Simulation summary

With DFT (LDA), we obtain for Cd3PbSn2Se4Te2 [C2] (remark: doubtful: it includes the strain energy of another functional's geometry) an excess enthalpy over a mechanical mixture of Immm Pb2SnSe2Te and Immm Cd2SnSe2Te of 11.01 meV atom⁻¹.
With DFT-r2SCAN, we obtain for CdPbSnSe2Te [Imm2] (remark: doubtful: the cell and its end members may not have kept one structure) an excess enthalpy over a mechanical mixture of Immm Pb2SnSe2Te and Immm Cd2SnSe2Te of 8.043 meV atom⁻¹.